DFT results

CCSD(T)//ωB97X-D3(BJ) run on gas-phase ion-pair formation e⁻ + SbHMe2 → SbMe2⁺ + H⁻ + e⁻ (remark: not checked against measurements) finished: thermochemical threshold energy at 0 K = 9.57 eV
HSE run on diamond cubic Si in Fd-3m, Rh on Si's site, with the pure elements as reservoirs (remark: not converged with the cell's size; a hybrid suits this metal reservoir poorly; not checked against measurements) finished: formation energy with Fermi level at valence band top (charge -1) = 1.47 eV
transition-state theory on ωB97M-V//r²SCAN+rVV10 run on NH2/NH-terminated amorphous Si3N4 (4.3 NH2/nm², 4.3 NH/nm²), reaction HCOOH → O2CH* + H* (by O-H scission, opening one of the surface's Si-N bonds), in-plane cell area 1.16 nm², pressure of the gas 10 Pa (remark: r2SCAN+rVV10 missed its lab check on sticking probabilities; its edge-sharing tetrahedra may be unusually reactive; one patch of a glass that a learned potential made; the saddle may be that of another motion; the slab has a lower form; with estimated vibrations) finished: log10 of the rate constant of the reaction from the adsorbed state in s⁻¹ (250 °C) = 9.5
r²SCAN run on near-interface O vacancy in a-Al2O3/β-Ga2O3(-201), 0.8 Å into the β-Ga2O3 from interface 2, at a site bonded to 3 Ga (remark: one site in one model; includes a wider rearrangement of the stack; the same calculation in HSE06 missed its lab check) finished: effective correlation energy U (charge +1) = -0.69 eV
RPBE + transition-state theory with r²SCAN vibrations run on Hf2Si in I4/mcm, 0.2 at.% excess Hf (remark: the same calculation in r2SCAN missed its lab check on diffusion in compounds; a lower path may exist) finished: Arrhenius activation energy at 300 °C of the net-transport (not tracer) diffusivity of Hf (along c) = 2.31 eV, log10 of the net-transport (not tracer) diffusivity of Hf in cm²/s at 100 °C (along c) = -34.6, log10 of the net-transport (not tracer) diffusivity of Hf in cm²/s at 300 °C (along c) = -23.7, log10 of the net-transport (not tracer) diffusivity of Hf in cm²/s at 400 °C (along c) = -20.7
r²SCAN+rVV10 run on rearranged surface-fluorinated wz-ZnO(10-10) slab bearing F, with HF adsorbed at an areal density of 3.0 nm⁻², removal of one surface atom as H2O(g), A = 1.34 nm² per surface cell (remark: not checked against measurements; a rebuilt layer, which a real surface needn't reach; an upper bound) finished: removal energy (at the easiest site found, with any ligands taken from the surface) = 2.36 eV
binary-encounter-Bethe (BEB) theory on Hartree-Fock orbitals with an ωB97M-V threshold run on gaseous PhNMe2, name: N,N-dimethylaniline (remark: not checked against measurements) finished: total electron-impact ionization cross section at 50 eV = 19.1 Å², total electron-impact ionization cross section at 70 eV = 20.3 Å², total electron-impact ionization cross section at 100 eV = 19.7 Å², total electron-impact ionization cross section at 200 eV = 15.7 Å², total electron-impact ionization cross section at 500 eV = 9.20 Å², total electron-impact ionization cross section at 1000 eV = 5.57 Å²
r²SCAN+rVV10 run on fluorinated monoclinic HfO2(-111) surface (18.3 F/nm²), C atom (in C2H6In; bonded to 3 H and In; one of 2 alike) of reacted InMe3 (split into C2H6In (on F) and CH3 (on Hf)), at a coverage of 0.76/nm² (remark: the surface is metastable, as it has a lower form; other products may be lower) finished: bond length C-H = 1.09 Å, bond length C-In = 2.12 Å, height above the adsorbate-free surface's top heavy atom = 2.3 Å
r²SCAN run on O dangling bond (backed by one Si) with added OH near the interface of SiO2 on Si(001), in the amorphous SiO2, 4.0 Å away from interface 1 (remark: one site in one model; the site was built around H, so may be tight; a lower structure may be missing; not checked against measurements) finished: passivation reaction energy (negative if exothermic) exchanging atoms with O2 molecules and H2 molecules (Fermi level at mid-gap of Si) = -0.25 eV, passivation reaction energy (negative if exothermic) from H2O, releasing 1/2 H2 (Fermi level at mid-gap of Si) = 2.23 eV
harmonic transition-state theory on optB88-vdW//rev-vdW-DF2 run on the reaction Al(CH3)Br2* → Al(CH3)Br* + Br* on Mo(111) (remark: the same calculation in rev-vdW-DF2 missed its lab check on barriers) finished: log10 of the forward rate constant in s⁻¹ (200 °C) = 10.6, log10 of the forward rate constant in s⁻¹ (300 °C) = 10.9, log10 of the forward rate constant in s⁻¹ (400 °C) = 11.1, log10 of the backward rate constant in s⁻¹ (300 °C, per site at unit coverages) = 7.8, log10 of the reaction probability per collision from the gas (300 °C) = 0.0
HSE run on baddeleyite (ZrO2), Ru atom occupying a Zr lattice site (Ru_Zr), total magnetization (μB): 3 for q = +1, 2 for q = 0 (remark: the host also self-traps holes; such values missed their lab check) finished: emission width at 0 K (hole capture at charge 0) = 0.50 eV
PBE0-D3(BJ)//ωB97X-D3(BJ) run on SiF3OSiF2 + F⁺ + 2e⁻ channel in the electron ionization of gas-phase (SiF3)2O, parent molecule: hexafluorodisiloxane (remark: not checked against measurements) finished: thermochemical threshold energy at 0 K = 24.19 eV
transition-state theory on ωB97M(2)//PBE0-D3(BJ) run on gas-phase reaction Ti(iBu)Cl3 → TiHCl3 + Me2C=CH2 (remark: not checked against measurements; the saddle lies below the separated products) finished: log10 of the high-pressure rate constant in s⁻¹ (200 °C) = 0.1, log10 of the high-pressure rate constant in s⁻¹ (300 °C) = 2.4, log10 of the high-pressure rate constant in s⁻¹ (400 °C) = 4.1
DD-PBE0 on r²SCAN geometries run on extra K atom in amorphous sp²-bonded BN, midgap Fermi level (remark: not checked against measurements; the glass is a bond-switching model; the guest binds to a flaw of the glass in some cells) finished: most stable charge state = 1 e
binary-encounter-Bethe (BEB) theory on Hartree-Fock orbitals with an ωB97M-V threshold run on gaseous ZrCpCl2, name: dichloro(cyclopentadienyl)zirconium (remark: not checked against measurements; Hartree-Fock's electronic state may differ from DFT's) finished: total electron-impact ionization cross section at 50 eV = 19.7 Å², total electron-impact ionization cross section at 70 eV = 20.7 Å², total electron-impact ionization cross section at 100 eV = 20.0 Å², total electron-impact ionization cross section at 200 eV = 15.7 Å², total electron-impact ionization cross section at 500 eV = 9.14 Å², total electron-impact ionization cross section at 1000 eV = 5.52 Å²
harmonic transition-state theory on RPBE//rev-vdW-DF2 run on splitting of cyclo[CH(SiCl2)CHCHCHCH] into cyclo[CH(SiCl)CHCHCHCH] and atomic chlorine on silicon-terminated MnP-type RhSi(011) (all species adsorbed, axes b < a < c) finished: log10 of the forward rate constant in s⁻¹ (200 °C) = 9.6, log10 of the forward rate constant in s⁻¹ (300 °C) = 10.2, log10 of the forward rate constant in s⁻¹ (400 °C) = 10.6, log10 of the backward rate constant in s⁻¹ (300 °C, per site at unit coverages) = 8.9
TASK on r²SCAN geometries run on F-43m SiGe containing 3.7×10²⁰ cm⁻³ of Al_Ge defects (1.56% of Ge sites), ordered alloy, neutral dopants in a periodic supercell, undoped r2SCAN lattice parameters, without SOC (remark: not checked against measurements) finished: energy of the conduction valley at L relative to the band edge (undoped host) = 0.541 eV, change on doping in the energy of the conduction valley at L relative to the band edge = 0.001 eV
HSE06 + Boltzmann transport with a constant mean free path run on Ti3O in P-31c, No. 163, crystal structure from r2SCAN (remark: the same calculation in r2SCAN missed its lab check; the mean Hall coefficient's sign depends on the scattering that is assumed; so anisotropic that a polycrystal's value can lie far from the mean) finished: ordinary weak-field Hall coefficient at 295 K (negative if electron-like) (field along a) = -7.24 ×10⁻¹⁰ m³/C, ordinary weak-field Hall coefficient at 295 K (negative if electron-like) (field along c) = 18.6 ×10⁻¹⁰ m³/C, ordinary weak-field Hall coefficient at 295 K (negative if electron-like) (averaged over directions) = 1.38 ×10⁻¹⁰ m³/C
optB88-vdW//rev-vdW-DF2 run on MoCl5 adsorbed on Mo/N-terminated β-Mo2N(001) (remark: the same calculation in rev-vdW-DF2 missed its lab check on binding energies) finished: harmonic free energy of adsorption at 10 Pa (200 °C) = -5.18 eV, harmonic free energy of adsorption at 10 Pa (300 °C) = -4.88 eV, harmonic free energy of adsorption at 10 Pa (400 °C) = -4.57 eV
transition-state theory on RPBE//r²SCAN+rVV10 run on amorphous SiO2 carrying 2.1 O-bound trimethylsilyl groups and 2.1 OH on each square nanometer, etch step (*O)3Si(OH) + HF(g) → (*O)3SiF + H2O(g) (HF replacing OH), reacting Si initially has O nearest neighbors at 1.60, 1.61, 1.62 and 1.65 Å and loses its bond to the one at 1.62 Å, 1.45 nm² cell (remark: r2SCAN+rVV10 missed its lab check on barriers; one patch of a glass that a learned potential made; one site of one small amorphous model) finished: log10 of the rate of crossing the barrier in s⁻¹ (from the gas at 1 Torr, per free site, 25 °C) = -15.5, log10 of the rate of crossing the barrier in s⁻¹ (from the gas at 1 Torr, per free site, 250 °C) = -7.9, log10 of the rate of crossing the barrier in s⁻¹ (from the gas at 1 Torr, per free site, 600 °C) = -3.9
LC-ωPBE-D3(BJ)/SMD//B3LYP-D4 run on the aqueous oxidation of the Ge-Ge bond of GeH2(GeH3)-GeH3 (a cluster model of germanium) by HOCl, 3 further explicit waters, etchant at 1 mol/L, one-step oxidation (remark: this method missed its lab check; B3LYP-D4 and ωB97M-V disagree, so the saddle may be misplaced; ωB97M-V's barriers for Ge and SiGe are far above those from measured etch rates) finished: Gibbs energy barrier at 25 °C (largest rise from the reactants or any minimum reached first) = 173.8 kJ/mol, log10 of the Eyring rate per bond in s⁻¹ (25 °C, 1 mol/L of etchant) = -17.7
rev-vdW-DF2//r²SCAN+rVV10 run on otherwise Cl-terminated Si(001)-(2×1), reaction C2H2(g) → C2H2* (addition to dangling bonds; one C atom bonds to each site) at the two atoms of one dimer (bare Ge and bare Ge), lateral cell area of 2.36 nm² (remark: not checked against measurements) finished: adsorption energy before reaction (negative if bound) = -0.68 eV, reaction energy (from the separated reactants to the product) = -1.93 eV
r²SCAN run on amorphous InGaZnO4 generated with a cooling rate of 270 K/ps, Ga atom (bonded to 4 O; 3.03 Å from the defect) at interstitial H (charge +1; as a hydroxyl; nearest metals Ga at 2.3 Å, In at 2.5 Å, Ga at 2.5 Å, Zn at 2.6 Å and Ga at 2.7 Å) (remark: such values missed their lab check; a learned potential made the glass) finished: quadrupole coupling C_Q of ⁷¹Ga = -25.0 MHz, field-gradient asymmetry η = 0.30
r²SCAN with HSE06 band edges run on Ta3N5 in Cmcm, B on N's site, on the 4c site with 4 Ta neighbours at a mean 2.14 Å (remark: a charge may not be stable) finished: transition level above valence band (0/-2) = 2.10 eV, transition level below conduction band (0/-2) = 0.17 eV
r²SCAN+rVV10 with spin–orbit coupling run on adjacent V_W–H_ad pair in a free-standing 2H-WSe2 monolayer (remark: such values missed their lab check) finished: transition level above valence band (+1/0) = -0.15 eV, transition level below conduction band (+1/0) = 1.56 eV, transition level relative to the vacuum level (+1/0) = -5.23 eV, transition level above valence band (0/-1) = 0.76 eV, transition level below conduction band (0/-1) = 0.65 eV, transition level relative to the vacuum level (0/-1) = -4.33 eV
rev-vdW-DF2 run on the reaction TiCl4* + SiI3* → TiCl3* + SiClI3* on Si-terminated C49-TiSi2(021) (axes a < c < b) (remark: this method puts whole depositions too far uphill; the surface itself rearranges; an adsorbate has partly split) finished: reaction energy (each species adsorbed separately) = 0.11 eV
transition-state theory on RPBE//r²SCAN+rVV10 run on otherwise H-terminated 4H-SiC(000-1) with bilayer steps, reaction SiH3CH3(g) → SiH2CH3* + H* (dissociative adsorption) at two neighbouring atoms of a step's edge (bare Si and bare Si), lateral cell area of 2.62 nm² (remark: r2SCAN+rVV10 missed its lab check on barriers; a barrierless path may exist; a spin crossing wasn't calculated; a structure isn't fully relaxed; its electronic state is in doubt) finished: log10 of the rate of crossing the barrier in s⁻¹ (from the gas at 1 Torr, per free site, 1100 °C) = 1.2, log10 of the rate of crossing the barrier in s⁻¹ (from the gas at 1 Torr, per free site, 1350 °C) = 1.5, log10 of the rate of crossing the barrier in s⁻¹ (from the gas at 1 Torr, per free site, 1600 °C) = 1.8
RPBE ΔSCF on r²SCAN+rVV10 geometries run on adsorbate-free W(110), C atom (in C6H5CoO; bonded to H, 2 C and Co; one of 5 alike) of reacted CoCp(CO)2 (split into C6H5CoO (on W) and CO (on W)), at a coverage of 0.88/nm² (remark: not checked against measurements; other products may be lower) finished: core-level C 1s binding-energy shift (relative to C bonded to H, 2 C and Co in gaseous CoCp(CO)2, after adding the adsorbate-free surface's work function) = -1.55 eV
r²SCAN+rVV10//rev-vdW-DF2 run on CH3NHCHCH2(ads) on Ru(0001) (remark: the same calculation in rev-vdW-DF2 missed its lab check on binding energies) finished: harmonic free energy of adsorption at 10 Pa (200 °C) = -1.03 eV, harmonic free energy of adsorption at 10 Pa (300 °C) = -0.74 eV, harmonic free energy of adsorption at 10 Pa (400 °C) = -0.45 eV
scalar-relativistic r²SCAN run on an isolated pair of neutral P and Ni atoms, lowest electronic state found, spin-unrestricted finished: net number of unpaired spins (1.2 Å apart) = 3, net number of unpaired spins (1.3 Å apart) = 3, net number of unpaired spins (1.4 Å apart) = 1, net number of unpaired spins (1.5 Å apart) = 1, net number of unpaired spins (1.6 Å apart) = 1, net number of unpaired spins (1.8 Å apart) = 1
transition-state theory on r²SCAN+rVV10 run on clean copper (111) surface, reaction Ru(EtCp)2 → C14H17Ru* + H* (by C-H scission; Ru(EtCp)2 = bis(ethylcyclopentadienyl)ruthenium) at a full inhibitor layer of methanethiol (bound by MeSH → CH3S* + ½ H2; 6.1 per nm²), less one molecule per cell,, in-plane cell area 1.48 nm², pressure of the gas 10 Pa (remark: not checked against measurements; an unconfirmed saddle; assumes that the H is carried off; the inhibitors move aside, over an unknown barrier; with estimated vibrations) finished: log10 of the net rate per site in s⁻¹, ignoring competing reactions (150 °C) = -9.2, log10 of the net rate per site in s⁻¹, ignoring competing reactions (250 °C) = -7.5, log10 of the net rate per site in s⁻¹, ignoring competing reactions (350 °C) = -6.4
LAK on r²SCAN geometries run on InGaZnO4 (R3m) with Sn on 6.25% of the Ga sites (7.7×10²⁰ cm⁻³), crystal with Ga and Zn in separate layers, periodic array of neutral dopants, at the undoped r2SCAN lattice, no spin-orbit coupling (remark: not checked against measurements) finished: shift of the valence band edge on doping (aligned at the host's cores) = -0.019 eV, spectral weight kept by the valence band edge = 97 %, share of the valence band edge on Sn = 0.0 %, shift of the conduction band edge on doping (aligned at the host's cores) = -0.104 eV, spectral weight kept by the conduction band edge = 98 %, share of the conduction band edge on Sn = 3.4 %